Calculated properties

subsurface interstitial O under the Ru(0001) surface, 1.7 O atoms/nm², most stable site 2.15 to 4.3 Å deep by rev-vdW-DF2 (remark: this method missed its lab check on pure metals) → absorption energy (O taken from gaseous H2O minus H2, negative if exothermic) 3.58 eV, energy relative to O on the surface 4.23 eV
subsurface interstitial H under the Si-terminated NiSi2(111) surface, 2.0 H atoms/nm², most stable site 2.58 to 5.16 Å deep by BEEF-vdW on rescaled rev-vdW-DF2 geometries (remark: the same calculation in rev-vdW-DF2 missed its lab check on pure metals) → absorption energy (H taken from gaseous ½ H2, negative if exothermic) 1.65 eV, energy relative to H on the surface 1.91 eV
subsurface B_i in Cu(111), B coverage of 2.0 atoms/nm², most favorable site 2.15 to 4.3 Å beneath the surface by r²SCAN+rVV10 on rescaled rev-vdW-DF2 geometries (remark: the same calculation in rev-vdW-DF2 missed its lab check on pure metals) → absorption energy (B taken from gaseous BH3 minus 3/2 H2, negative if exothermic) 0.77 eV, energy relative to B on the surface -0.19 eV
atomic chlorine occupying a subsurface interstice of aluminum/scandium-terminated Al3Sc(111), Cl coverage of 1.1 atoms/nm², most favorable site 2.15 to 4.3 Å beneath the surface by r²SCAN+rVV10 on rescaled rev-vdW-DF2 geometries (remark: the same calculation in rev-vdW-DF2 missed its lab check on pure metals; a host atom moved far off its site) → absorption energy (Cl taken from gaseous HCl minus ½ H2, negative if exothermic) 3.76 eV, energy relative to Cl on the surface 5.48 eV